When the reaction Sc (adatom) + Ga (top layer) → Sc (top layer) + Ga (adatom) (incorporation of an adatom) on clean GaN (10-10) facet (1.32 nm² surface cell) is calculated with r²SCAN+rVV10, the average Sc adatom–substrate bond length is 2.04 angstrom and the average Sc–substrate bond length for Sc incorporated in the top layer is 2.04 angstrom.